First-principles data

HSE06 on r2SCAN geometries gives an O atom (bonded to 3 Ga; 3.96 Å from the defect) at interstitial H (charge +1; as a hydroxyl; nearest metals Zn at 2.5 Å, Ga at 2.6 Å, In at 2.6 Å, Ga at 2.8 Å and Ga at 2.8 Å) in amorphous multicomponent oxide with In, Ga and Zn cations in a mole ratio of 1:4:1 (remark: such values missed their lab check; a learned potential made the glass; includes a lasting rearrangement of the glass) a C_Q(¹⁷O) of 5.32 MHz. HSE06 on r2SCAN geometries predicts that an O atom (bonded to 1 In and 2 Ga; 3.92 Å from the defect) at an O vacancy holding one H (charge -1; as H on metal; the missing O was bonded to 3 In; nearest metals In at 1.8 Å, In at 2.3 Å, In at 2.5 Å, Zn at 2.9 Å and Ga at 3.0 Å) in amorphous multicomponent oxide with In, Ga and Zn cations in a mole ratio of 2:3:1 (remark: such values missed their lab check; a learned potential made the glass; metals trap two of the electrons, and in HSE06 such forms are almost never as stable as charge +1; the sign means little, as η is near 1) has a C_Q(¹⁷O) of 5.00 MHz. LAK on r2SCAN geometries predicts that an O atom (bonded to 2 Ga and 1 Zn at 1.80 to 2.13 Å) in a-GaZnO (Ga:Zn = 2:1) (defect-free, quenched sample 7) (remark: such values missed their lab check; a learned potential made the glass) has a C_Q(¹⁷O) of 4.87 MHz. r2SCAN meta-GGA gives an O atom (bonded to 4 In; 3.59 Å from the defect) at interstitial H (charge -1; as a hydroxyl; nearest metals In at 2.8 Å, In at 2.8 Å, In at 3.0 Å, In at 3.0 Å and In at 3.2 Å) in a-InGaO (In:Ga = 2:1) (remark: such values missed their lab check; a learned potential made the glass; metals trap two of the electrons, and in HSE06 such forms are almost never as stable as charge +1; includes a lasting rearrangement of the glass) a C_Q(¹⁷O) of 2.57 MHz and an asymmetry η$_{Q}$ of the quadrupole coupling tensor of 0.47. r2SCAN meta-GGA gives an O atom (bonded to 1 In and 3 Zn; 2.78 Å from the defect) at an O vacancy (charge 0; the missing O was bonded to 2 In and 1 Zn; nearest metals In at 2.0 Å, In at 2.1 Å, Zn at 2.6 Å, Zn at 2.8 Å and Zn at 3.4 Å) in amorphous In-Zn oxide (In:Zn = 1:3) (remark: such values missed their lab check; a learned potential made the glass; it may ionize in a larger cell) a C_Q(¹⁷O) of -2.46 MHz and an asymmetry η$_{Q}$ of the quadrupole coupling tensor of 0.87. LAK on r2SCAN geometries predicts that an O atom (bonded to 4 In; to 3 In without the defect; 3.91 Å from the defect) at an O vacancy (charge +2; the missing O was bonded to 4 In; nearest metals In at 2.1 Å, In at 2.2 Å, In at 2.2 Å, In at 2.2 Å and Ga at 3.4 Å) in a-InGaO (In:Ga = 1:1) (remark: such values missed their lab check; a learned potential made the glass) has a C_Q(¹⁷O) of 2.17 MHz. HSE06 on r2SCAN geometries gives an O atom (bonded to 3 Ga; 3.42 Å from the defect) at an O vacancy (charge +2; the missing O was bonded to 2 Ga and 1 Zn; nearest metals Ga at 2.0 Å, Ga at 2.1 Å, Zn at 2.5 Å, Ga at 3.6 Å and Zn at 3.7 Å) in a-GaZnO (Ga:Zn = 5:1) (remark: such values missed their lab check; a learned potential made the glass) a C_Q(¹⁷O) of 4.80 MHz. LAK on r2SCAN geometries predicts that an O atom (bonded to 3 In; 3.36 Å from the defect) at an O vacancy with one H 2.3 Å away (charge -1; as H on metal; the missing O was bonded to 4 In; the metals nearest to the vacant site are Ga at 1.6 Å, In at 2.2 Å, In at 2.3 Å, In at 2.6 Å and In at 3.7 Å) in a-InGaO (In:Ga = 3:1) (remark: such values missed their lab check; a learned potential made the glass; it may ionize in a larger cell; metals trap two of the electrons, and in HSE06 such forms are almost never as stable as charge +1) has a C_Q(¹⁷O) of 3.64 MHz.